Calculated properties

crystal	space group	case	method	remark	result
Ru	No. 194	substitutional Mo solute on the Ru site at a coherent (10-11) twin boundary	DFT-r2SCAN	not checked against measurements	segregation energy at the smaller site in the fault plane (negative = bound) 0.110 eV; segregation energy at the lowest-energy site near the fault (negative = bound) -0.201 eV
Mo	No. 229	substitutional Os solute on the Mo site at a coherent (112) twin boundary	RPBE on r2SCAN geometries	not checked against measurements	ΔE_seg (site adjacent to the fault plane, nearest position, negative = segregation favored) -0.363 eV; segregation energy at the lowest-energy site near the fault (negative = bound) -0.380 eV
C	No. 227	C-site Ge at the (111) ISF, in the q = 0 charge state	HSE06 on r2SCAN geometries (VASP)	not checked against measurements	ΔE_seg (site adjacent to the fault plane, nearest position, negative = segregation favored) -0.490 eV
GaN	No. 186	As_N at the (0001) I1 stacking fault, in the q = 0 charge state	DFT-r2SCAN	not checked against measurements	ΔE_seg (site adjacent to the fault plane, nearest position, negative = segregation favored) -0.060 eV; Δγ per 1% of sites (dilute random solution estimate) -1.4 mJ/m²
InN	P63mc	C on N's site at the I2 stacking fault on (0001), charge -1	HSE06 on r2SCAN geometries	not checked against measurements	dopant segregation energy at the site closest to the fault plane, taken from the side of the polar fault with the lower dopant energy, negative values meaning segregation is favored 0.060 eV; minimum segregation energy over sites near the planar fault, for the side of the polar fault on which the defect has the lower energy, negative if bound to the fault -0.022 eV
O replacing one Si atom at a depth of 3.1 Å in Ni-terminated δ-Ni2Si(100)	-	O relaxes to an off-site position, axes chosen so that b < a < c	BEEF-vdW on rescaled rev-vdW-DF2 geometries	the same calculation in rev-vdW-DF2 missed its lab check on pure metals	energy change on moving the impurity to this site from an equivalent site 3.5 Å below the surface -0.14 eV
OZn	No. 186	substitutional Co solute on the Zn site at the (0001) deformation fault (I2), in the q = 0 charge state	HSE06 on r2SCAN geometries	not checked against measurements	ΔE_seg (site adjacent to the fault plane, nearest position, negative = segregation favored) -0.005 eV
AsIn	No. 216	In-site Zn at the (111) ISF, in the q = -1 charge state	HSE06 on r2SCAN geometries (VASP)	not checked against measurements; uncertain by about 0.005 eV from the potential step across the fault	dopant segregation energy at the site closest to the fault plane, taken from the side of the polar fault with the lower dopant energy, negative values meaning segregation is favored 0.038 eV; minimum segregation energy over sites near the planar fault, for the side of the polar fault on which the defect has the lower energy, negative if bound to the fault 0.017 eV